Within DFT-PBEsol, K₃MgZn₂Sb₃O₁₂ (No. 5) (remark: doubtful) is found to have a hole mass (harmonic mean over directions) of 4.193 m_e.